Simulation summary

MACE-MPA-0+D3(BJ) (machine-learned potential) gives In2AlGaO6 (Cm) a formation energy per atom of -2.13 eV per atom.